HSE06 hybrid DFT predicts that sodium lutetium sulfide (R-3m, No. 166) has a calculated direct band gap of 4.35 eV, a density ρ of 4.98 g/cc and an E_compound − E_competing phases of -166 meV per atom.